Computed values

PbSnO3 (P4mm)
functional: rev-vdW-DF2
remark: doubtful
hole mass (harmonic mean over directions): 1.732 m_e

rhombohedral tricalcium tungstate (R-3), at a pressure of 8 GPa
functional: DFT (PBEsol)
lowest optical phonon at the zone centre (negative if imaginary): 97.73 cm⁻¹
mean electronic relative permittivity: 4.108
long-wavelength refractive index (mean over directions): 2.027
birefringence (extraordinary less ordinary index): -0.049

rhombohedral PbGe4Se3Te2 (R3m)
functional: PET-OMAD-S (machine-learned potential)
elastic constant C44: 9.11 GPa
Poisson's ratio (Hill average): 0.365
longitudinal speed of sound in a polycrystal: 2.862 km/s
transverse speed of sound in a polycrystal: 1.318 km/s
elastic Debye temperature: 151.7 K

CdTaVO6 (P-1), P-1 order with 33% unlike pairs
functional: DFT (PBEsol)
energy of formation: -2.34 eV/atom